First-principles data

[evGW0@r2SCAN] CoSI (space group C2/m, #12), nanosheet, 2-layer stack: calculated band gap = 1.81 eV
[DFT (LDA)] SiSbSe₃ (space group R3̄, #148): calculated band gap = 0.40 eV
[PET-MAD-S 1.6+D3(BJ) (machine-learned potential)] BaAuSbTe₃ (space group P2₁/m, #11): lowest optical phonon at the zone centre (negative if imaginary) = 21.38 cm⁻¹
[hybrid DFT (HSE06)] indium bismuth oxide (InBiO₂) (space group P6₃/mmc, #194), (101̄0)-oriented surface, 14.5-Å-thick slab: density of states within about 0.2 eV of the Fermi level = 0.135 states/eV per atom